DFT results

crystal  system  method  remark  binding energy to the surface (negative if bound) [eV]  coverage-induced change in adsorption energy from the clean surface (positive if weaker) [eV]
CH4 on Al/Rh-terminated RhAl(110) in the presence of preadsorbed CH3 (7.9 × 10¹⁴ cm⁻²)  1.01 nm² surface supercell  optB88-vdW//rev-vdW-DF2  the same calculation in rev-vdW-DF2 missed its lab check on clean surfaces  -0.16  0.00